{"formula": "unsupported (001) nanosheet comprising 6 cationic layers of t-HfO₂ (P42/nmc)", "case": "1 adsorbed HCl per face per 25 Å² surface unit cell, indices based on a 3.6 × 3.6 × 5.2 Å unit cell", "xc": "one-shot HSE06 on r2SCAN+rVV10 orbitals and geometries", "remark": "not checked against measurements; the film left that phase as it relaxed, and what it became depends on the search", "excess energy per surface area (mean of both faces, relative to the crystal and free HCl at 0 K) [J/m²]": 0.098, "energy relative to the bulk monoclinic (P21/c) phase and free HCl at 0 K [meV per cation]": 181.5, "energy change from the bare film (per HCl taken up, negative if favorable) [eV]": -1.959}
{"formula": "vacuum-separated Hf₀.₅Zr₀.₅O₂ (101) slab containing 8 cation planes and constructed from the non-centrosymmetric orthorhombic structure (space group Pca2_1)", "case": "polar axis c, Hf and Zr in alternate planes, at +3% biaxial strain, with 1 × (OH⁻ added on the positive face and H⁺ added on the negative face) per 39 Å² cell", "xc": "HSE06 on r2SCAN+rVV10 geometries", "remark": "not checked against measurements; includes the effect of the field from its faces' net charge", "excess energy per surface area (mean of both faces, relative to the equally strained crystal and free H2O at 0 K) [J/m²]": 1.137, "energy relative to the bulk monoclinic (P21/c) phase without strain and free H2O at 0 K [meV per cation]": 473.9, "energy change from the bare film (per pair of charges put on the faces, taking up H2O, negative if favorable) [eV]": -2.180}
{"formula": "vacuum-separated ZrO₂ (111) slab containing 5 cation planes and constructed from the non-centrosymmetric orthorhombic structure (space group Pca2_1)", "case": "polar c direction, ε∥ = -3% (biaxial), both faces bare, their signs taken from the polarization as cut", "xc": "PBEsol on r2SCAN+rVV10 geometries", "remark": "not checked against measurements; the film left that phase as it relaxed, and what it became depends on the search", "excess energy per surface area (mean of both faces, relative to the equally strained crystal) [J/m²]": 0.969, "energy relative to the bulk monoclinic (P21/c) phase without strain [meV per cation]": 374.7, "vacuum level at the polarization's positive face minus that at its negative face [eV]": 0.00}